DFT results

compound; case; method; TS distance between the two C atoms that become bonded [angstrom]; R(Cl-C) in the transition-state geometry, new bond [angstrom]; transition-state interatomic distance of the C–Cl bond broken in the reaction [angstrom]; lower bound on the imaginary frequency of the transition state [cm⁻¹]
otherwise hydrogen-terminated 4H-SiC(0001) surface with steps one bilayer high; reaction CH3Cl(g) → CH3* + Cl* (dissociative adsorption) at two neighbouring atoms of a step's edge (bare C and bare C), in-plane supercell area 2.62 nm²; r²SCAN+rVV10; 3.32; 1.84; 2.26; 512